- TlCaTeBr (R3m, rhombohedral): r²SCAN+rVV10 VBM-referenced center of mass of the occupied Te 5p partial DOS -1.36 eV, Br 4p orbital occupancy per atom 5.7, VBM-referenced center of mass of the occupied Br 4p partial DOS -3.40 eV
- SrAuIn6 (P4/mmm, tetragonal): r2SCAN Sr 4d PDOS at E_F (states/eV/Sr atom) 0.26, Au 5d PDOS at E_F (states/eV/Au atom) 0.062, In 5s PDOS at E_F (states/eV/In atom) 0.083, In 5p PDOS at E_F (states/eV/In atom) 0.26
- Mn2Ni3Ir3 (Pmmm, orthorhombic): r2SCAN shortest Mn–Ir bond length 2.57 Å, shortest Mn–Ni bond length 2.57 Å, shortest Ni–Ir bond length 2.57 Å, d_NN(Ni–Ni) 2.57 Å
- RhSbAs (P2_1/c, monoclinic): r²SCAN shifted to the HSE06 gap refractive index n (λ → ∞) 4.83, high-frequency dielectric constant 23.4, refractive index at 589 nm 5.03, birefringence Δn at long wavelengths 0.408, double refraction for 589 nm light 0.898, direct absorption edge (α = 1 μm⁻¹) 0.78 eV